## a-SiO$_{2}$ with 4.1 surface OH sites per nm², band of the bend of OH bonded to Si (the lower in wavenumber of 2 such; 2 modes per cell) at the reacting site after the step O-H* + SiMe3(NEt2) → O-SiMe2(NEt2)* + CH4, 1.5 nm² cell
rev-vdW-DF2 results
remark: not checked against measurements; one small patch, and a learned potential made the glass; the product may have lower forms
IR intensity per cell from the dynamic dipole normal to the surface: 72 km/mol